First-principles data

* Co$_{2}$Hf$_{2}$O$_{11}$Ta$_{2}$ in No. 2: DFT-PBE largest atomic moment 2.35 μB, magnetisation 0.00 T, lead of parallel spins over the best other order -37 meV per magnetic atom